DFT results

Q: What does r2SCAN give for Sr2Fe2OSe2F2 (I4/mmm)?
A: The mean Bader charge (Sr) is 1.63 e, the mean Bader charge (Fe) is 1.14 e, the mean Bader charge (O) is -1.35 e, the mean Bader charge (Se) is -1.23 e and the mean Bader charge (F) is -0.87 e.

Q: What does r2SCAN+rVV10 give for RbAmS4 (P4/nbm)?
A: The mean Bader charge (Rb) is 0.82 e, the mean Bader charge (Am) is 1.70 e and the mean Bader charge (S) is -0.63 e.

Task: estimate the r2SCAN result for La5Ru3Ge2 (I213).
Answer: mean Bader charge (La) 1.13 e, mean Bader charge (Ru) -1.37 e and mean Bader charge (Ge) -0.77 e

Task: estimate the r2SCAN result for V2CoNi (P4/mmm).
Answer: mean Bader charge (V) 0.81 e, mean Bader charge (Co) -0.73 e and mean Bader charge (Ni) -0.90 e